Q: What does HSE06 give for CoIrZr2 (R-3m, no. 166) (lattice parameters set to Ti2IrCo values)?
A: The density of states within about 0.4 eV of the Fermi energy is 0.325 states/eV per atom and the largest atomic spin magnetic moment is 1.698 μB.

Task: estimate the r2SCAN result for Hf4CN3 (Cmmm, no. 65) (lattice parameters set to Ti4CN3 values).
Answer: theoretical band gap Eg 0.00 eV

Task: estimate the PET-OMat-S (machine-learned potential) result for CdPb3SeTe3 (Cm, no. 8).
Answer: mean atomic volume 32.9 A^3/atom

Q: What does LDA give for HfGeO4 (P21/c, no. 14) (remark: doubtful: it includes the strain energy of another functional's geometry)?
A: The heat of formation is -2.86 eV per atom.